Task: estimate the PBE+SOC result for fluorite-type PtGa2 (space group Fm-3m) (under +1.12% shear between [110] and [001]).
Answer: density of states within about 0.2 eV of the Fermi energy 0.382 states/eV per atom and ⟨vF⟩ 10.08 10⁵ m/s

Q: What does LDA give for BaBi3 (space group Pm-3m) (remark: doubtful)?
A: The density of states within about 0.2 eV of the Fermi energy is 0.544 states/eV per atom and the ⟨vF⟩ is 8.361 10⁵ m/s.

Task: estimate the PBE result for Ti (space group P6/mmm) (at 3 GPa) (remark: doubtful: the average over energy may be far from the value at the Fermi level itself, and can even change the other way).
Answer: density of states within about 0.2 eV of the Fermi energy 0.939 states/eV per atom

Q: What does PBEsol give for PbHg2 (space group P6/mmm) (at the lattice parameters of NaHg2)?
A: The density of states within about 0.2 eV of the Fermi energy is 0.355 states/eV per atom and the ⟨vF⟩ is 10.61 10⁵ m/s.

Task: estimate the r2SCAN result for δ-TiH2 (space group Fm-3m) (-1% biaxial strain in the (001) plane).
Answer: density of states within about 0.2 eV of the Fermi energy 0.483 states/eV per atom, ⟨vF⟩ 1.998 10⁵ m/s, ħω_p (directional average) 2.989 eV, ab-plane unscreened plasma frequency 2.974 eV, intraband plasma frequency ωp (E ∥ c) 3.018 eV and orientationally averaged ρλ figure of merit 13.11 10⁻¹⁶ Ω m²

Task: estimate the AM05 result for Al (aluminium) (space group Fm-3m).
Answer: density of states within about 0.2 eV of the Fermi energy 0.382 states/eV per atom, ⟨vF⟩ 14.96 10⁵ m/s, G_VRH 38.06 GPa, Young's modulus (Voigt–Reuss–Hill average) 99.51 GPa, single-crystal elastic constant C11 126.9 GPa and single-crystal elastic constant C12 65.60 GPa
Experiment gives it a shear modulus of 25 GPa (approximate), a Young's modulus of 70.3 GPa (293 K), a C11 of 106.8 GPa (fcc, single crystal) and a C12 of 63 GPa (cubic, single crystal, 298 K).

Q: What does vdW-DF-cx give for Ti2CGe MAX phase (space group P63/mmc) (external pressure of 12 GPa)?
A: The density of states within about 0.2 eV of the Fermi energy is 0.354 states/eV per atom.

Q: What does PW91 give for Rb (elemental rubidium) (space group Im-3m)?
A: The density of states within about 0.2 eV of the Fermi energy is 0.889 states/eV per atom and the ⟨vF⟩ is 7.328 10⁵ m/s.

Task: estimate the AM05 result for IrCuAl (space group P3m1).
Answer: density of states within about 0.2 eV of the Fermi energy 0.437 states/eV per atom and ⟨vF⟩ 5.527 10⁵ m/s

Q: What does r2SCAN give for 4H-metallic silver (space group P63/mmc)?
A: The density of states within about 0.2 eV of the Fermi energy is 0.265 states/eV per atom, the ⟨vF⟩ is 14.17 10⁵ m/s, the ħω_p (directional average) is 9.146 eV, the ab-plane unscreened plasma frequency is 9.104 eV, the intraband plasma frequency ωp (E ∥ c) is 9.228 eV and the orientationally averaged ρλ figure of merit is 8.623 10⁻¹⁶ Ω m².
Experimentally, Ag (Fm-3m) has a plasma energy of 9.2 eV (Drude plasma energy), a plasma energy of 9 eV (approximate, Drude plasma energy) and a plasma energy of 9.1 eV (Drude model parameter).

Task: estimate the LDA result for rock-salt scandium(III) nitride (space group Fm-3m) (+0.8% uniaxial deformation along [110]).
Answer: density of states within about 0.2 eV of the Fermi energy 0.035 states/eV per atom, elastic strain energy 0.879 meV/atom and uniaxial stress (tension positive) 3.227 GPa

Task: estimate the LDA result for ordered Sn0.5Ge0.5 (space group P-3m1).
Answer: density of states within about 0.2 eV of the Fermi energy 0.240 states/eV per atom and ⟨vF⟩ 4.892 10⁵ m/s

Task: estimate the PBE result for fcc La (space group Fm-3m).
Answer: density of states within about 0.2 eV of the Fermi energy 1.945 states/eV per atom, ⟨vF⟩ 4.088 10⁵ m/s, ħω_p (directional average) 5.289 eV and orientationally averaged ρλ figure of merit 7.955 10⁻¹⁶ Ω m²

Task: estimate the r2SCAN result for hexagonal tungsten monocarbide (external pressure of 7.5 GPa).
Answer: density of states within about 0.2 eV of the Fermi energy 0.130 states/eV per atom, ħω_p (directional average) 3.202 eV, ab-plane unscreened plasma frequency 3.229 eV, intraband plasma frequency ωp (E ∥ c) 3.147 eV, orientationally averaged ρλ figure of merit 27.32 10⁻¹⁶ Ω m² and in-plane ρλ product 25.89 10⁻¹⁶ Ω m²

Task: estimate the r2SCAN result for Hf2CO (space group R3m) (at the lattice parameters of Hf2CN).
Answer: density of states within about 0.2 eV of the Fermi energy 0.310 states/eV per atom, ħω_p (directional average) 3.136 eV, ab-plane unscreened plasma frequency 2.994 eV, intraband plasma frequency ωp (E ∥ c) 3.402 eV, orientationally averaged ρλ figure of merit 23.30 10⁻¹⁶ Ω m² and in-plane ρλ product 27.04 10⁻¹⁶ Ω m²

Task: estimate the LDA (VWN) result for WC-type niobium(III) nitride (ε_biax = -2% in the (11-20) plane).
Answer: density of states within about 0.2 eV of the Fermi energy 0.123 states/eV per atom

Task: estimate the PBE+SOC result for ZrRu (space group Pm-3m) (on the lattice of TiRu).
Answer: density of states within about 0.2 eV of the Fermi energy 0.289 states/eV per atom and ⟨vF⟩ 8.886 10⁵ m/s

Q: What does LDA give for TiAl (titanium monoaluminide) (space group Pnma) (at the lattice parameters of TiSi)?
A: The density of states within about 0.2 eV of the Fermi energy is 0.842 states/eV per atom.

Task: estimate the PBEsol result for TaW2 (space group I4/mmm) (at the lattice parameters of TaNi2).
Answer: density of states within about 0.2 eV of the Fermi energy 0.485 states/eV per atom and ⟨vF⟩ 8.369 10⁵ m/s

Q: What does PBE give for AgAl3 (space group I4/mmm)?
A: The density of states within about 0.2 eV of the Fermi energy is 0.332 states/eV per atom and the ⟨vF⟩ is 13.35 10⁵ m/s.

Q: What does LDA give for Heusler TiRu2Al (space group Fm-3m) (remark: doubtful: the average over energy may be far from the value at the Fermi level itself, and can even change the other way)?
A: The density of states within about 0.2 eV of the Fermi energy is 0.887 states/eV per atom.

Task: estimate the PBEsol result for AlB2-type tantalum diboride (ε_biax = -3% in the (11-20) plane).
Answer: density of states within about 0.2 eV of the Fermi energy 0.299 states/eV per atom, ⟨vF⟩ 9.227 10⁵ m/s, ħω_p (directional average) 9.319 eV, orientationally averaged ρλ figure of merit 5.796 10⁻¹⁶ Ω m², elastic strain energy 36.28 meV/atom and mean biaxial stress (tension positive) -22.56 GPa

Task: estimate the PBE result for RhO2 (space group P42/mnm) (at 6 GPa).
Answer: density of states within about 0.2 eV of the Fermi energy 0.626 states/eV per atom

Task: estimate the WC result for Cu3Au-type Ni3Sn.
Answer: density of states within about 0.2 eV of the Fermi energy 0.690 states/eV per atom and ⟨vF⟩ 1.487 10⁵ m/s

Q: What does PBEsol give for B2 AuZn (space group Pm-3m)?
A: The density of states within about 0.2 eV of the Fermi energy is 0.238 states/eV per atom, the ⟨vF⟩ is 14.52 10⁵ m/s, the ħω_p (directional average) is 9.477 eV and the orientationally averaged ρλ figure of merit is 8.171 10⁻¹⁶ Ω m².

Q: What does rVV10 give for HfZrTi2N4 (space group P4/mmm)?
A: The density of states within about 0.2 eV of the Fermi energy is 0.408 states/eV per atom.

Task: estimate the r2SCAN result for fcc vanadium dihydride.
Answer: density of states within about 0.2 eV of the Fermi energy 0.461 states/eV per atom, ⟨vF⟩ 3.531 10⁵ m/s, ħω_p (directional average) 5.138 eV and orientationally averaged ρλ figure of merit 7.095 10⁻¹⁶ Ω m²

Q: What does RPBE give for rock-salt zirconium(III) nitride (space group Fm-3m) (external pressure of 7.5 GPa)?
A: The density of states within about 0.2 eV of the Fermi energy is 0.328 states/eV per atom and the ⟨vF⟩ is 10.39 10⁵ m/s.

Task: estimate the PBE result for hexagonal vanadium diboride.
Answer: density of states within about 0.2 eV of the Fermi energy 0.391 states/eV per atom and ⟨vF⟩ 5.061 10⁵ m/s

Q: What does PBEsol give for rock-salt zirconium(IV) carbide (under +1.12% shear between [110] and [001])?
A: The density of states within about 0.2 eV of the Fermi energy is 0.153 states/eV per atom, the ⟨vF⟩ is 5.490 10⁵ m/s, the ħω_p (directional average) is 3.197 eV, the orientationally averaged ρλ figure of merit is 30.54 10⁻¹⁶ Ω m², the elastic strain energy is 0.795 meV/atom and the tangential stress is 1.764 GPa.

Task: estimate the r2SCAN result for D022 NbGa3 (ε_biax = -1.5% in the (001) plane).
Answer: density of states within about 0.2 eV of the Fermi energy 0.137 states/eV per atom, ħω_p (directional average) 2.249 eV, ab-plane unscreened plasma frequency 2.148 eV, intraband plasma frequency ωp (E ∥ c) 2.438 eV, orientationally averaged ρλ figure of merit 50.44 10⁻¹⁶ Ω m² and in-plane ρλ product 60.06 10⁻¹⁶ Ω m²

Q: What does r2SCAN give for Ga (elemental gallium) (space group Cmce)?
A: The density of states within about 0.2 eV of the Fermi energy is 0.154 states/eV per atom, the ⟨vF⟩ is 8.248 10⁵ m/s, the ħω_p (directional average) is 5.480 eV and the orientationally averaged ρλ figure of merit is 21.06 10⁻¹⁶ Ω m².